Computed values

Calculations on orthorhombic GeAs₂S₂Te₂ (Imm2, orthorhombic) with PET-OMat-S (machine-learned potential) (remark: without LO-TO splitting) yield a highest Γ-point phonon frequency of 330 cm^-1.
With MACE-MPA-0 (machine-learned potential), we obtain for tetragonal BaMnPBi (I4/mmm, tetragonal) (remark: not the ground state; without LO-TO splitting) a highest Γ-point phonon frequency of 259 cm^-1.